Within DFT-r2SCAN, CaSrNaGeN3 (C2/m) is found to have a minimum vertical gap E_g,dir of the model's initial r²SCAN bands of 2.48 eV.